DFT results

[PBEsol] hexagonal TaAl2C2 (P63/mmc, no. 194), neutral B interstitial, 40-site supercell: largest shift of a host atom = 0.198 Å
[HSE06] WMo (Amm2), (010) surface, 4.4 Å film: work function = 4.55 eV
[r2SCAN] cubic Ti3Zn3N (Fd-3m, no. 227), Sn atom occupying a Ti lattice site, site fraction 1/12: lattice constant a = 11.48 Å, mean distance from the doped site to its 2 nearest neighbours = 2.398 Å, change in volume per atom = 2.143 %
[PBEsol] tetragonal ZrAg2In (P4mm, no. 99), neutral In antisite on the Zr site, 32-site supercell: density of states within about 0.4 eV of the Fermi level = 0.518 states/eV per atom
[r2SCAN] monoclinic Hf3NiSi3 (C2/m, no. 12), Co atom occupying a Ni lattice site, site fraction 1/6: lattice constant a = 9.719 Å, lattice constant b = 3.808 Å, lattice constant c = 12.78 Å, mean distance from the doped site to its 4 nearest neighbours = 2.296 Å, change in volume per atom = -0.042 %
[r2SCAN] thortveitite-type In2Ge2O7 (C2/m), Co substituting for In, 1 in 6 (remark: doubtful: the cell isn't fully relaxed): theoretical widest gap near the Fermi level = 1.075 eV, theoretical gap between filled and empty levels = 0.982 eV [measured: undoped In2Ge2O7 (C2/m): band gap 4.43 eV]
[PBEsol] tetragonal V6CrRu (P4/mmm, no. 123): density of states within about 0.4 eV of the Fermi level = 1.050 states/eV per atom
[vdW-DF-cx] Sr3Cu2Sn4 (C2/m), (001) surface, 9.1 Å film (remark: doubtful: it includes the strain energy of another functional's geometry): surface energy = 0.91 J/m²
[PBEsol] elpasolite Rb2NaVF6, neutral vacant F site, 30-site supercell: density of states within about 0.4 eV of the Fermi level = 0.416 states/eV per atom, spin polarisation near the Fermi level = 99.98 %, net spin moment of the cell = 7 μB, largest spin moment on one atom = 1.937 μB
[rVV10] monoclinic CuAlTe2 (copper aluminum ditelluride) (Pm, no. 6), 2D slab, layer number N = 1: cleavage energy = 0.37 J/m²
[BEEF-vdW] monoclinic CrGaSe3 (P21/m, no. 11): largest spin moment on one atom = 3.005 μB
[PBEsol] orthorhombic Fe2P (diiron phosphide) (Pnma, no. 62), (100) slab, 11.0 Å thick: work function = 4.19 eV